Crystal & System & Functional & Remark & Lower bound on log10 of the TiN(100):Si$_3$N$_4$ uptake-rate ratio at 150 °C & Lower bound on log10 of the TiN(100):Si$_3$N$_4$ uptake-rate ratio at 250 °C & Lower bound on log10 of the TiN(100):Si$_3$N$_4$ uptake-rate ratio at 350 °C & log10 of the TiN(100)/Si$_3$N$_4$ uptake rate ratio, upper limit, at 150 °C & log10 of the TiN(100)/Si$_3$N$_4$ uptake rate ratio, upper limit, at 250 °C & log10 of the TiN(100)/Si$_3$N$_4$ uptake rate ratio, upper limit, at 350 °C \\
\hline
bare TiN(100) versus amorphous Si3N4 with 4.3 NH2 and 4.3 NH per nm² & initial uptake of (benzene)(1,3-cyclohexadiene)ruthenium after the inhibitor acetic acid (100 Pa; a full layer wherever it stays), precursor at 10 Pa & transition-state theory on rev-vdW-DF2//r²SCAN+rVV10 (no better than guessing on published processes) & this method missed its lab check on sticking probabilities; first steps on ideal surfaces, not a film's selectivity; one patch of a glass that a learned potential made; the limits are for a further step that takes 1 s or no time; the slab has a lower form; this approach missed its lab check on selectivity; uptake on Si3N4 may be too low; uptake on TiN(100) is rough & -32.8 & -26.6 & -22.4 & -21.3 & -14.5 & -10.8 \\